{"formula": "an adatom of F on free-standing monolayer 2H-WSe2", "xc": "DFT-HSE06", "remark": "not checked against measurements", "binding energy of the free neutral atom to the sheet (positive if bound) [eV]": 1.18}
{"formula": "an adatom of Au on free-standing monolayer WS2 (2H) under 4% biaxial tension", "xc": "r2SCAN+rVV10", "remark": "not checked against measurements", "binding energy of the free neutral atom to the sheet (positive if bound) [eV]": 0.98}
{"formula": "an adatom of Ni on free-standing monolayer 2H-MoS2", "xc": "rev-vdW-DF2", "remark": "not checked against measurements", "binding energy of the free neutral atom to the sheet (positive if bound) [eV]": 3.43}